First-principles data

* short-circuited CoAl/BaTiO3/CoAl (001) heterostructure with Co-terminated CoAl and with BaTiO3 in the tetragonal P4mm phase, BaO-terminated film of 17 cation planes, CoAl electrodes (CsCl structure) coherently strained to the film, sharp interfaces, monodomain: self-consistent HSE06 on r2SCAN+rVV10 geometries (remark: not checked against measurements; sensitive to spin; carriers spilled into the film in r2SCAN+rVV10, so barriers and fields reflect a pinned band edge, not the interface; a hybrid is unreliable in the metal) E⊥ in the film (normal to the film plane, negative if opposing P) -3.2 MV/cm
* short-circuited TiC(111)/HfO2(001)/TiC(111) capacitor with a polar Pca2_1 film and C-terminated electrodes, 8 cation planes thick, rock-salt TiC strained to fit the film, single domain, polarization counted from cubic fluorite: RPBE on r2SCAN+rVV10 geometries (remark: not checked against measurements; an electrode reconstructed; an interface reacted) E⊥ in the film (normal to the film plane, negative if opposing P) 6.6 MV/cm
* a shorted capacitor of polar (Pca21) HfO2 (001) between W(110) electrodes, 8 cation planes thick, bcc W strained to fit the film, abrupt single-domain model, polarization counted from cubic fluorite, with 1/2 O removed and 1/2 N added for each outermost cation at its top interface, polarized toward the top interface: PBEsol on r2SCAN+rVV10 geometries (remark: not checked against measurements) E⊥ in the film (normal to the film plane, negative if opposing P) -1.6 MV/cm
* orthorhombic (Pca2_1) Hf0.5Zr0.5O2(001) ferroelectric capacitor with W(111) electrodes at zero bias, single-domain cation-ordered film of 8 cation layers, sharp interfaces, bcc W electrodes strained to the film lattice, P relative to cubic fluorite: PBEsol on r2SCAN+rVV10 geometries (remark: not checked against measurements; the electrode is strained by up to 6.7%) E⊥ in the film (normal to the film plane, negative if opposing P) 5.0 MV/cm
* a shorted capacitor of wurtzite Al0.67Sc0.33N (0001) between Mo(110) electrodes, 8 cation planes thick, ordered alloy with zigzag chains of the rarer cation, bcc Mo strained to fit the film, abrupt single-domain model, with W in place of the metal of the electrode's first plane at its top interface, polarized away from the top interface: TASK on r2SCAN+rVV10 geometries (remark: not checked against measurements) E⊥ in the film (normal to the film plane, negative if opposing P) 2.5 MV/cm
* slab of Pca2_1 ZrO2(111) in contact on both sides with the (111) surface of short-circuited silver electrodes, monodomain ferroelectric 6 cation layers thick, fcc Ag strained to be commensurate with it, sharp interfaces, zero of polarization at cubic fluorite: LDA on r2SCAN+rVV10 geometries (remark: not checked against measurements; the electrode is strained by up to 6.2%) E⊥ in the film (normal to the film plane, negative if opposing P) -3.2 MV/cm
* tetragonal PbTiO3(001) film (space group P4mm) between two short-circuited SrO-terminated SrRuO3(001) electrodes, 17 cation planes, TiO2 termination, cubic perovskite SrRuO3 electrodes adopting the film's in-plane lattice, abrupt single-domain model, Nb occupying all terminal cation sites at the top interface, polarization vector pointing away from the top interface: LDA on r2SCAN+rVV10 geometries (remark: not checked against measurements; sensitive to the k-mesh; carriers spilled into the film in r2SCAN+rVV10, so barriers and fields reflect a pinned band edge, not the interface) E⊥ in the film (normal to the film plane, negative if opposing P) -1.4 MV/cm
* orthorhombic (Pca2_1) Hf0.5Zr0.5O2(001) ferroelectric capacitor with Hf(0001) electrodes at zero bias, single-domain ordered-alloy slab with 8 cation planes, hexagonal close-packed hafnium strained to match it, abrupt contacts, P = 0 for cubic fluorite: r2SCAN+rVV10 (remark: not checked against measurements; the electrode is strained by up to 5.1%) E⊥ in the film (normal to the film plane, negative if opposing P) 3.2 MV/cm